First-principles data

formula  space group  functional  result  expt.
Mn4Co3Ni  I4/mmm  DFT-PBEsol  net magnetic moment 2.11 μB/atom  -
wurtzite ZnSe  P63mc  hybrid DFT (HSE06)  calculated widest gap near the Fermi level 2.430 eV; calculated gap between filled and empty levels 2.430 eV  band gap = 2.83 eV (wurtzite, 300 K, direct)